DFT results

compound & space group & case & method & remark & maximum zone-center phonon frequency (no LO-TO splitting) [cm^-1] \\
\hline
NbO$_{9}$Sn$_{2}$Sr$_{3}$ & P$\bar{3}$m1 & keeping the Ba$_{3}$NbSn$_{2}$O$_{9}$ lattice & HSE06 hybrid DFT & without LO-TO splitting & 720 \\
Al$_{2}$Li & Fm$\bar{3}$m & - & SOGGA & without LO-TO splitting & 489 \\
Bi$_{2}$S$_{6}$Sr & P$\bar{3}$1m & -1% uniaxial strain parallel to [1$\bar{1}$00] & DFT (PBEsol) & without LO-TO splitting & 288 \\
Cu$_{3}$InY$_{2}$ & P4mm & - & PET-OMat-S (machine-learned potential) & without LO-TO splitting & 183 \\
AlN$_{3}$PSb$_{3}$ & P3m1 & - & DFT (PBEsol) & without LO-TO splitting & 637 \\
GaInS$_{2}$ & R3m & - & rVV10 & without LO-TO splitting & 317 \\
Be$_{2}$MgS$_{4}$Zn & P$\bar{4}$2m & +2% equibiaxial strain in (001) & SOGGA & without LO-TO splitting & 545 \\
CdMg$_{3}$Te$_{8}$Zn$_{4}$ & P3m1 & - & DFT (PBEsol) & without LO-TO splitting & 289 \\
Al$_{4}$Ga$_{2}$N$_{5}$P & P3m1 & - & r2SCAN meta-GGA & without LO-TO splitting & 811 \\
Zn2GaAl3O8 & R-3m & +2.4% biaxial strain in the (0001) plane & r2SCAN meta-GGA & without LO-TO splitting & 730 \\
FrLi3S2 & P-3m1 & - & DFT (PBEsol) & without LO-TO splitting & 661 \\
Ba₂ScRuO₆ & R-3m & in the unit cell of Ba₂LaRuO₆ & r2SCAN meta-GGA & without LO-TO splitting & 600 \\